Computed values

amorphous InGaZnO4, O atom (neighbours Ga at 1.85 Å (which has 4 O), In at 2.05 Å (5 O), Zn at 2.09 Å (5 O); 2.68 Å from the defect) at an O vacancy (charge +2; the missing O was bonded to 1 In, 1 Ga and 1 Zn; nearest metals Ga at 2.3 Å, In at 2.5 Å, Zn at 2.7 Å, Ga at 2.7 Å and Ga at 3.2 Å), 1 eV broadening, energy scale calibrated to ZnO's measured peak by r²SCAN with a full core hole (remark: not checked against measurements; a learned potential made the glass) → peak absorption cross section at the oxygen K edge (1st peak out of 4) 0.92 Mb, maximum cross-section σ_max of O K-edge absorption peak 2 of 4 0.87 Mb, photoabsorption cross-section σ at the 3rd of 4 O K-edge peaks 0.73 Mb, O K-edge absorption cross section at the 4th of 4 peaks 0.47 Mb